{"compound": "GeNiRuSi", "space_group": "#4", "method": "DFT (PBEsol)", "volume [Å³/atom]": 12.6}
{"compound": "Se2TeZn3", "space_group": "#186", "method": "PET-OMAD-S+D3(BJ) (machine-learned potential)", "elastic constant C44 [GPa]": 20.38, "Poisson's ratio (Hill average)": 0.318, "longitudinal speed of sound in a polycrystal [km/s]": 4.092, "transverse speed of sound in a polycrystal [km/s]": 2.114, "elastic Debye temperature [K]": 246.3}
{"compound": "Fe3Rh", "space_group": "R-3m", "method": "MACE-MPA-0 (machine-learned potential)", "remark": "without LO-TO splitting", "highest zone-center phonon frequency [cm-1]": 279}
{"compound": "AuHO2", "space_group": "#62", "system": "P = 10 GPa", "method": "r2SCAN meta-GGA", "remark": "doubtful", "enthalpy relative to the Pmn21 structure [meV/atom]": -110.8}